Calculated properties

Q: What does r²SCAN, at 300 K with vibrations give for rhombohedral ordered Mg₀.₈Zn₀.₂Se (R3m, no. 160)?
A: The volume at 300 K with vibrations by r2SCAN is 25.75 Å³ per atom.

Task: estimate the r²SCAN+rVV10 result for Ag4Sn3Se8 (R-3m).
Answer: shear modulus 13 GPa and Young's modulus 36 GPa

Q: What does DFT (r2SCAN) give for rhombohedral BiSc₃(BO₃)₄ (R3, no. 146)?
A: The volume is 11.0 Å³/atom.

Q: What does r²SCAN+rVV10 give for tetragonal Cu₂CdSiSe₄ (I4̄2m, no. 121)?
A: The shear modulus is 26 GPa and the Young's modulus is 69 GPa.